RPBE run on cubic NTi (#225), sheared along [100] on (001), cell otherwise free to relax finished: true shear stress τ at γ = 21% = 30.5 GPa, true shear stress τ at γ = 24.5% = 33.3 GPa, true shear stress τ at γ = 28% = 34.0 GPa, true shear stress τ at γ = 29.8% = 33.6 GPa, true shear stress τ at γ = 31.5% = 32.3 GPa
PBEsol run on Si3N4 (P63/m), β-Si3N4-type structure, in shear on (10-10) along [-12-10], other stresses relaxed (remark: past the peak, where the crystal may have given way) finished: true shear stress τ at γ = 24.9% = 18.9 GPa
r²SCAN run on cubic CaF2 (#225), cubic fluorite, shear plane (111), shear direction [11-2], all other σ_ij = 0 (remark: past the first instability in r2SCAN) finished: true shear stress τ at γ = 28% = 9.67 GPa
r²SCAN run on orthorhombic Si2Ti (#70), structure type C54, axis convention c > a > b, shear plane (001), shear direction [010], other σ_ij = 0 finished: true shear stress τ at γ = 21% = 20.9 GPa
r²SCAN run on hexagonal CSi (#186), 4H polytype, pure shear stress on the (11-20) plane in the [0001] direction finished: true shear stress τ at γ = 1.4% = 2.42 GPa, true shear stress τ at γ = 3.5% = 6.04 GPa, true shear stress τ at γ = 7% = 12.0 GPa, true shear stress τ at γ = 10.5% = 17.8 GPa, true shear stress τ at γ = 14% = 23.3 GPa, true shear stress τ at γ = 17.5% = 28.4 GPa
RPBE run on cubic Al (#225), sheared along [1-10] on (110), cell otherwise free to relax finished: true shear stress τ at γ = 1.4% = 0.35 GPa, true shear stress τ at γ = 3.5% = 0.88 GPa, true shear stress τ at γ = 7% = 1.79 GPa, true shear stress τ at γ = 10.5% = 2.66 GPa, true shear stress τ at γ = 14% = 3.52 GPa, true shear stress τ at γ = 17.5% = 4.45 GPa
PBEsol run on cubic Ta (#229), sheared along [100] on (001), cell otherwise free to relax finished: true shear stress τ at γ = 21% = 13.8 GPa, true shear stress τ at γ = 22.8% = 14.7 GPa, true shear stress τ at γ = 23.6% = 14.9 GPa
PBEsol run on cubic AsGa (#216), sheared along [110] on (001), cell otherwise free to relax finished: true shear stress τ at γ = 21% = 9.24 GPa, true shear stress τ at γ = 24.5% = 9.97 GPa, true shear stress τ at γ = 28% = 10.3 GPa, true shear stress τ at γ = 31.5% = 9.99 GPa
PBEsol run on cubic O3SrTi (#221), cubic perovskite lattice, sheared along [110] on the (001) plane, other strains unconstrained (remark: in r2SCAN the structure is unstable, or nearly so, even before it's strained) finished: true shear stress τ at γ = 21% = 23.7 GPa, true shear stress τ at γ = 24.5% = 27.0 GPa, true shear stress τ at γ = 28% = 29.8 GPa, true shear stress τ at γ = 31.5% = 31.3 GPa, true shear stress τ at γ = 35% = 31.7 GPa, true shear stress τ at γ = 38.5% = 31.0 GPa
RPBE run on cubic Au (#225), sheared along [-1-12] on (111), cell otherwise free to relax (remark: past the first instability in r2SCAN) finished: true shear stress τ at γ = 24.5% = 1.33 GPa
PBEsol run on cubic W (#229), sheared along [001] on (110), cell otherwise free to relax finished: true shear stress τ at γ = 1.4% = 2.06 GPa, true shear stress τ at γ = 3.5% = 5.15 GPa, true shear stress τ at γ = 7% = 10.2 GPa, true shear stress τ at γ = 10.5% = 14.9 GPa, true shear stress τ at γ = 14% = 18.9 GPa, true shear stress τ at γ = 17.5% = 22.1 GPa
RPBE run on cubic Ir (#225), sheared along [110] on (001), cell otherwise free to relax (remark: past the first instability in r2SCAN) finished: true shear stress τ at γ = 10.5% = 22.8 GPa, true shear stress τ at γ = 14% = 27.3 GPa, true shear stress τ at γ = 17.5% = 29.1 GPa, true shear stress τ at γ = 21% = 28.1 GPa
PBEsol run on cubic AlAs (#216), sheared along [1-10] on (111), cell otherwise free to relax finished: true shear stress τ at γ = 21% = 5.12 GPa, true shear stress τ at γ = 24.5% = 5.46 GPa, true shear stress τ at γ = 28% = 5.56 GPa, true shear stress τ at γ = 31.5% = 5.49 GPa, true shear stress τ at γ = 35% = 5.17 GPa
r²SCAN run on cubic AlRu (#221), sheared along [-1-11] on (112), cell otherwise free to relax finished: true shear stress τ at γ = 21% = 17.0 GPa
r²SCAN run on cubic AsB (#216), sheared along [11-2] on (111), cell otherwise free to relax finished: true shear stress τ at γ = 1.4% = 1.70 GPa, true shear stress τ at γ = 3.5% = 4.12 GPa, true shear stress τ at γ = 7% = 7.83 GPa, true shear stress τ at γ = 10.5% = 11.1 GPa, true shear stress τ at γ = 14% = 13.7 GPa, true shear stress τ at γ = 17.5% = 15.7 GPa
r²SCAN run on hexagonal AlN (#186), hexagonal wurtzite, hydrostatic pressure held at 8 GPa, shear in the (0001)[1-100] system, other stresses kept at their hydrostatic values, stress and strain zeroed after pressurization finished: true shear stress τ at γ = 1.4% = 1.77 GPa, true shear stress τ at γ = 3.5% = 4.39 GPa, true shear stress τ at γ = 7% = 8.54 GPa, true shear stress τ at γ = 10.5% = 12.2 GPa, true shear stress τ at γ = 14% = 15.3 GPa, true shear stress τ at γ = 17.5% = 17.8 GPa
r²SCAN run on Si (#227), ordered alloy formed by replacing 1 out of every 8 Si atoms with As, Si7As (P-43m), uncharged cell, pure shear stress on (111) along [11-2], other stresses zero finished: true shear stress τ at γ = 42% = 7.83 GPa, true shear stress τ at γ = 45.5% = 7.88 GPa, true shear stress τ at γ = 49% = 7.79 GPa, true shear stress τ at γ = 52.5% = 4.21 GPa
PBEsol run on cubic Pt (#225), sheared along [100] on (001), cell otherwise free to relax (remark: sensitive to the electronic smearing) finished: true shear stress τ at γ = 1.4% = 0.97 GPa, true shear stress τ at γ = 3.5% = 2.10 GPa, true shear stress τ at γ = 4.4% = 2.36 GPa, true shear stress τ at γ = 5.2% = 2.50 GPa, true shear stress τ at γ = 5.7% = 2.50 GPa, true shear stress τ at γ = 6.1% = 2.50 GPa
r²SCAN run on ZrB2 (P6/mmm), AlB2-type structure, in shear on (10-10) along [0001], other stresses relaxed finished: true shear stress τ at γ = 21% = 43.9 GPa, true shear stress τ at γ = 24.5% = 47.5 GPa, true shear stress τ at γ = 26.2% = 48.1 GPa, true shear stress τ at γ = 27.1% = 48.1 GPa
PBEsol run on cubic InP (#216), sheared along [-1-12] on (111), cell otherwise free to relax finished: true shear stress τ at γ = 21% = 6.30 GPa, true shear stress τ at γ = 24.5% = 7.07 GPa, true shear stress τ at γ = 28% = 7.65 GPa
r²SCAN run on Al2O3 (R-3c), corundum-type structure, in shear on (11-20) along [1-100], other stresses relaxed finished: true shear stress τ at γ = 1.4% = 2.34 GPa, true shear stress τ at γ = 3.5% = 5.81 GPa, true shear stress τ at γ = 7% = 11.3 GPa, true shear stress τ at γ = 10.5% = 16.0 GPa, true shear stress τ at γ = 14% = 19.5 GPa
PBEsol run on Ge (Fd-3m), in shear on (111) along [11-2], other stresses relaxed finished: true shear stress τ at γ = 1.4% = 0.57 GPa, true shear stress τ at γ = 3.5% = 1.36 GPa, true shear stress τ at γ = 7% = 2.54 GPa, true shear stress τ at γ = 10.5% = 3.47 GPa, true shear stress τ at γ = 14% = 4.09 GPa, true shear stress τ at γ = 17.5% = 4.48 GPa
r²SCAN run on rhombohedral LiNbO3 (#161), LiNbO3-type phase, under pure shear stress on (01-12) along [01-1-1] finished: true shear stress τ at γ = 1.4% = 1.10 GPa, true shear stress τ at γ = 3.5% = 2.72 GPa, true shear stress τ at γ = 7% = 5.27 GPa, true shear stress τ at γ = 10.5% = 7.61 GPa, true shear stress τ at γ = 12.2% = 8.73 GPa, true shear stress τ at γ = 14% = 9.62 GPa
RPBE run on cubic Cu (#225), sheared along [001] on (110), cell otherwise free to relax (remark: past the first instability in r2SCAN) finished: true shear stress τ at γ = 21% = 12.0 GPa, true shear stress τ at γ = 24.5% = 12.9 GPa, true shear stress τ at γ = 26.8% = 13.0 GPa, true shear stress τ at γ = 28% = 13.0 GPa, true shear stress τ at γ = 29.8% = 12.7 GPa, true shear stress τ at γ = 31.5% = 12.3 GPa